{"formula": "low-density a-InGaZnO₄ model with ρ = 4.75 g·cm⁻³", "case": "O atom (neighbours Zn at 2.03 Å (which has 4 O), In at 2.06 Å (3 O), In at 2.08 Å (5 O); 5.52 Å from the defect) at an O vacancy holding one H (charge 0; as H on metal; the missing O was bonded to 1 In, 1 Ga and 1 Zn; nearest metals In at 2.1 Å, Zn at 2.1 Å, Ga at 3.0 Å, Ga at 3.5 Å and Zn at 3.7 Å)", "xc": "r²SCAN", "remark": "not checked against measurements; a learned potential made the glass; this form is never the stable one in HSE06", "¹⁷O isotropic hyperfine coupling constant [MHz]": -65.0, "smallest-magnitude principal value of the ¹⁷O hyperfine tensor [MHz]": -43.0, "¹⁷O HFC tensor principal value of intermediate magnitude [MHz]": -43.0, "principal ¹⁷O HFCC (largest in magnitude) [MHz]": -109}
{"formula": "amorphous InGaO_x (In/Ga = 1/2)", "case": "O atom (bonded to 3 Ga; 3.95 Å from the defect) at interstitial H (charge -1; as H on metal; nearest metals In at 1.8 Å, Ga at 1.9 Å, Ga at 2.6 Å, In at 2.7 Å and Ga at 3.2 Å)", "xc": "HSE06 on r²SCAN geometries", "remark": "such values missed their lab check; a learned potential made the glass; usually not the lowest form at this charge", "electric quadrupole coupling constant C_Q of the O-17 nucleus [MHz]": 6.28}
{"formula": "monoclinic ZrO2", "sg": "P21/c", "case": "Ca on Zr's site next to Si on Zr's site, charge -1, spin 1/2, about C1 symmetry, nucleus: Zr with 7 O at 2.07 to 2.28 Å, 2.18 Å from the atom with the most spin", "xc": "PBEsol on HSE06 geometries", "remark": "this charge is never the stable one", "e²qQ/h (⁹¹Zr) [MHz]": 11.8, "local spin population from Voronoi analysis [electrons]": 0.001}
{"formula": "low-cristobalite SiO₂(101) (single-silanol coverage: 4.9 nm⁻²)", "case": "band of the O-H stretch of weakly hydrogen-bonded OH bonded to Si (one mode per cell) at the reacting site after the step O-H* + SiH2I2 → O-SiH2I* + HI, lateral cell size 1.6 nm²", "xc": "PBEsol", "remark": "not checked against measurements; the product may have lower forms", "IR intensity per cell with the field normal to the surface [km/mol]": 180}
{"formula": "monoclinic HfO2", "sg": "P21/c", "case": "Ti on Hf's site next to Zr on Hf's site, charge -2, spin 1, about C1 symmetry, nucleus: Zr with 7 O at 1.96 to 2.31 Å, part of the defect, 3.91 Å from the atom with the most spin", "xc": "HSE06", "local spin population from Voronoi analysis [electrons]": 0.021, "s contribution to the site's PAW-sphere spin magnetisation [electrons]": 0.002, "integrated d spin density inside the atomic PAW sphere [electrons]": 0.017}
{"formula": "amorphous phase of GeS₂", "case": "one CO molecule, lowest-energy site in one cell, centered 2.98 Å from the nearest atom of the pristine glass, shortest contact C–Ge 2.40 Å", "xc": "r²SCAN+rVV10", "remark": "not checked against measurements; a learned potential made the glass", "E_sol (vs. free gas, < 0 if bound) [eV]": -0.31, "ZPE correction to the solution energy [eV]": 0.04}
{"formula": "clean Mo(100) + 5.1 F/nm²", "case": "recoil ejection of MoF from the surface, kick along the outward normal to the group MoF as a whole with ligands that it shared with its neighbours, which has 9 Mo-Mo and 1 F-Mo bonds to the surface and whose Mo lies 1.48 Å below the highest atom, 0.79 nm² cell at 0 K", "xc": "r²SCAN molecular dynamics", "remark": "not checked against measurements; r2SCAN probably overstates the slab's magnetism", "estimated residual outward kinetic energy of MoF after escape, for a recoil energy of 7.331 eV [eV]": 0.11, "estimated residual outward kinetic energy of MoF after escape, for a recoil energy of 10.23 eV [eV]": 3.10}
{"formula": "Nb on W's site beside O on Se's site in free-standing monolayer 2H-WSe2", "xc": "rev-vdW-DF2", "remark": "a carrier spreads over the cell; not checked against measurements", "formation energy when neutral (from bcc Nb, O2 gas, bcc W and solid Se) [eV]": -2.80}
{"formula": "bare Ru(0001)", "case": "band of the antisymmetric C-H stretch of CH3 bonded to N (the 2nd highest in wavenumber of 3 such; 7 modes per cell) at the reacting site after the step Ta(NMe2)5 → Ta(NMe2)4* + NMe2*, 1.0 nm² cell", "xc": "r²SCAN+rVV10", "remark": "the product may have lower forms", "mean length of the bonds involved in the stretch [Å]": 1.099, "k∥ (Cartesian, interatomic, along the bond) [eV/Å²]": 27.4}
{"formula": "beta-silicon nitride", "case": "Ti–C defect pair (Ti_{Si}–C_{Si}), global-minimum configuration found for each charge state", "xc": "DD-r²SCAN", "remark": "the supercell may bias an open shell's anisotropy; not checked against measurements", "lowest principal value of the force dipole tensor at defect charge q = +1, Fermi level at the top of the valence band (positive when it dilates the crystal) [eV]": -4.6, "middle of the three eigenvalues of the elastic dipole P, charge state q = +1, Fermi level pinned at the VBM, P > 0 for expansion [eV]": -2.9, "elastic dipole tensor, max. principal value (q = +1, EF at VBM, > 0 for expansion) [eV]": 17.1}
{"formula": "thermal ALD of W on W(110) from WH2Cp2, then O3, then H2", "case": "doses: 10 Pa for 2 s then 100 Pa for 10 s then 100 Pa for 10 s, with 5 s purges", "xc": "a mean-field microkinetic model on rev-vdW-DF2 (worse than guessing on published processes)", "remark": "this model missed its lab check; the precursor already loosens a ligand as it lands; the model has no sink for the precursor's carbon, so any that stays limits growth; saturation is unsure, as dense layers rebuild the surface; self-limited growth", "net per-cycle W growth at 300 °C [atoms/nm²]": 1.7, "net per-cycle W growth at 400 °C [atoms/nm²]": 1.6}
{"formula": "clean AlN(10-10) surface", "case": "Al atom (in C4H10Al; bonded to 2 C, and to 2 N of the surface) of reacted AlEt3 (split into C4H10Al (on Al and N) and C2H5 (on Al)), adsorbed at a surface density of 1.08 × 10¹⁴ per cm²", "xc": "PBEsol ΔSCF on r²SCAN+rVV10 geometries", "remark": "not checked against measurements; other products may be lower", "Al 2p3/2 core-electron binding energy shift (ΔCEBE) from Al attached to 3 C in gaseous Al(C2H5)3 [eV]": -0.52}
{"formula": "uncovered (111) face of iridium", "case": "band of the skeletal bend at C bonded to three C and Pt (mixed with the rock of CH2 bonded to C and Ir; the 3rd highest in wavenumber of 3 such; one mode per cell) at the reacting site after the step Pt(MeCp)Me3 → C9H15Pt* + H* (Pt(MeCp)Me3 dissociates at a C-H bond of the ring's methyl), lateral cell size 1.0 nm²", "xc": "r²SCAN+rVV10", "remark": "such values missed their lab check in r2SCAN+rVV10; the product may have lower forms", "harmonic wavenumber [cm^-1]": 342, "harmonic freq. (deuterated, H → D) [cm^-1]": 299}
{"formula": "Ga₂O₃ (amorphous)", "case": "Ga atom (bonded to 5 O; 3.95 Å from the defect) at interstitial H (charge -1; as a hydroxyl; nearest metals Ga at 2.4 Å, Ga at 2.5 Å, Ga at 2.7 Å, Ga at 3.3 Å and Ga at 3.3 Å)", "xc": "HSE06 on r²SCAN geometries", "remark": "such values missed their lab check; a learned potential made the glass; metals trap two of the electrons; includes a lasting rearrangement of the glass", "⁷¹Ga quadrupolar coupling constant C_Q [MHz]": -16.3}
{"formula": "4H-silicon carbide", "case": "vacancy–Sc defect pair (V_{C}–Sc_{Si}), C_h–Si_k site pair, total magnetization 0 μ_B (q = +1) and 1 μ_B (q = 0)", "xc": "r²SCAN", "remark": "such values missed their lab check", "Franck–Condon relaxation energy in charge state +1 after a vertical transition from charge state 0 [eV]": 0.45, "Huang–Rhys factor for lattice relaxation after the charge-state change 0 → +1, evaluated in charge state +1": 9.4, "effective vibrational energy ħΩ of the charge +1 state along the +1/0 configuration coordinate [meV]": 42, "Franck–Condon relaxation energy in charge state 0 after a vertical transition from charge state +1 [eV]": 0.43, "Huang–Rhys factor for lattice relaxation after the charge-state change +1 → 0, evaluated in charge state 0": 9.0, "effective vibrational energy ħΩ of the charge 0 state along the +1/0 configuration coordinate [meV]": 42}
{"formula": "amorphous phase of As₂Se₃", "case": "reaction Se-Se + H2O → Se-OH + H-Se of one molecule with one Se-Se bond, representative site, Se–Se bond 2.37 Å, attacked Se bound to 1 Se and 1 As, leaving Se bound to 1 Se and 1 As at 101° to the bond", "xc": "r²SCAN on r²SCAN+rVV10 geometries", "remark": "not checked against measurements; a learned potential made the glass", "insertion energy of the intact molecule from the gas phase to a site beside the bond in the empty glass [eV]": -0.09}
{"formula": "cubic carbon", "sg": "Fd-3m", "case": "substitutional Cl atom (Cl_{C}), defect charge of +1", "xc": "HSE06 (partly with r²SCAN force constants) + T-matrix", "remark": "not checked against measurements; from a small supercell, whose images affect the defect strongly", "ν_res, lowest resonant scattering frequency of phonons, sharp or broad, from phase shifts [THz]": 11}
{"formula": "vapor-phase conversion of ZrCl₄ to Zr(N(CH₃)₂)Cl₃ by protonolysis with HN(CH₃)₂ (byproduct HCl)", "xc": "ωB97M-V//ωB97X-D3(BJ)", "remark": "this method missed its lab check on transition metals' reaction enthalpies", "heat of reaction ΔH at 298 K [kJ mol⁻¹]": 56.8, "reaction Gibbs energy ΔrG at 100 °C and 1 bar [kJ mol⁻¹]": 58.8, "reaction Gibbs energy ΔrG at 200 °C and 1 bar [kJ mol⁻¹]": 59.6, "reaction Gibbs energy ΔrG at 300 °C and 1 bar [kJ mol⁻¹]": 60.3, "reaction Gibbs energy ΔrG at 400 °C and 1 bar [kJ mol⁻¹]": 61.0}
{"formula": "second transition state for Al–As bond cleavage in Al(OH)₂(H₂O)-AsH₂ (AlAs cluster model) by HBr in aqueous solution", "case": "3 further explicit waters, etchant at 1 mol/L, its parts already together, direct path with no adduct; at this point: Al-Br forms and Al-As breaks", "xc": "ωB97M-V/SMD//B3LYP-D4", "Al–As(leaving group) Wiberg bond index": 0.57, "net atomic charge of the aluminum centre from intrinsic atomic orbitals [e]": 1.32, "IAO partial charge of the leaving arsenic atom [e]": 0.33, "Wiberg bond order of the Al–Br bond being formed": 0.26}
{"formula": "molybdenite (molybdenum(IV) sulfide)", "sg": "P6₃/mmc", "case": "vacancy–Se defect pair (V_{S}–Se_{S}), 2H polytype, at the measured lattice, charge 0, atom: Mo with 4 S at 2.36 to 2.39 Å and 1 Se at 2.51 Å, 2.4 Å from the defect", "xc": "HSE06 ΔSCF on r²SCAN geometries", "remark": "such values missed their lab check, which had only other elements", "ΔBE(Mo 3d) vs. defect-free bulk [eV]": -0.19}
{"formula": "hexagonal niobium mononitride", "sg": "P-6m2", "case": "vacancy-mediated migration of Sb, replacing nitrogen, with a nitrogen-site vacancy as its partner", "xc": "r²SCAN", "remark": "not checked against measurements; a structure wasn't relaxed in its final electronic state; activation energies built on it missed their lab check", "migration barrier within the (001) plane [eV]": 4.21, "upper bound on the migration barrier for three-dimensional diffusion [eV]": 5.21, "highest saddle-point energy for solute jumps, relative to the most stable solute–vacancy pair [eV]": 4.09}
{"formula": "zinc-blende GaAs", "sg": "F-43m", "case": "W on Ga's site, charge +1, spin 1, about Td symmetry, nucleus: W with 4 As at 2.46 Å, part of the defect and with the most spin", "xc": "r²SCAN on HSE06 geometries", "local spin population from Voronoi analysis [electrons]": 1.570}
{"formula": "(2×1) Si(100) with Cl on every dimer atom, one each", "case": "etch step (*Si)2SnCl2 + Cl(g) → (*Si)SnCl3 + *Si• (Cl• breaking the Sn-Si back bond, from the Sn side; once the site has reacted with 1 Cl2; Sn in place of the reacting Si atom), lateral cell area of 1.18 nm²", "xc": "r²SCAN+rVV10", "remark": "includes the strain of a crowded layer", "d(Sn–Cl) of the new bond in the product [Å]": 2.33}
{"formula": "gas-phase reaction GaH₂F + H₂ → GaH₃ + HF", "xc": "CCSD(T)//ωB97X-D3(BJ)", "remark": "the same calculation in ωB97M-V missed its lab check on activation energies; its basis overbinds saddles with such heavy atoms, so the barrier is probably too low", "ΔH‡(298 K) relative to separated reactants on the singlet surface [kJ mol⁻¹]": 104.7}